Simulation summary

| Formula | Case | Theory | Remark | Result |
|---|---|---|---|---|
| H-terminated Si(110) except at the reaction site | reaction Si4H10(g) → Si2H5* + Si2H5* (dissociative adsorption) at two bonded surface atoms (bare Si and bare Si), slab model with a 1.25 nm² lateral cell | r2SCAN+rVV10 | - | zero-point correction to E_ads before reaction -0.01 eV; ZPE(product) − ZPE(separated reactants) 0.04 eV |
| bilayer-stepped 4H-SiC(0001), otherwise H-saturated | reaction SiH4(g) → SiH3* + H* (dissociative adsorption) at two neighbouring atoms of a step's edge (bare C and bare C), slab model with a 2.62 nm² lateral cell | r2SCAN+rVV10 | - | zero-point correction to E_ads before reaction 0.02 eV; ZPE(product) − ZPE(separated reactants) 0.21 eV |
| (101) face of α-cristobalite (SiO2) bearing 4.9 single silanols (≡Si–OH) per square nanometre | reaction O-SiH2I* + H → O-SiH2* + HI (ligand's removal by a hydrogen atom; following O-H* + SiH2I2 → O-SiH2I* + HI; the grafted Si is bonded to one O of the surface), simulation box cross-sectional area: 1.63 nm2 | r2SCAN+rVV10 | no other adsorption site was searched | zero-point correction to the adsorption energy of the unreacted molecule 0.02 eV |